First-principles data

According to r2SCAN, Ge–10% Si alloy grown at 900 °C with Ga and Sn concentrations of 10^20.44 and 10^20 cm⁻³ respectively (remark: in holes, at the solubility limit) has a log10 doping limit (cm⁻³) of 20.93.
According to r2SCAN+rVV10, CsZn2AlS4 [Ima2] (no spin) has a V/N of 27.8 A^3/atom.
According to PBE, the (111) surface of La3Sb [Pm-3m] has a work function Φ of 2.91 eV.
According to RPBE, the (112̄1) facet of Dy₃IrPt₂Sn₃ [P6̄2m] has a RPBE ΔE_ads(*C) of 2.62 eV.
At the PBEsol level, Si: silicon with 1 O and 1 H added, and 1 Si removed, in charge state −1, structure 44b5a0 shows an E − E_start of -0.11 eV.
According to r2SCAN ΔSCF with a full core hole, a surface with F–Si(O)(O)–O–Si–CH₃ dimers at an applied strain of +0.5% has an O(1s) core-electron binding energy shift of -0.27 eV and a Si 2p CLS (right atom) of 1.16 eV.
According to r2SCAN, the (100) surface of CaAuPb [F-43m] has a surface energy of 0.77 J m⁻².
According to PBEsol, GaAlSiO₅ [P1̄] has a density ρ of 4.40 g cm⁻³.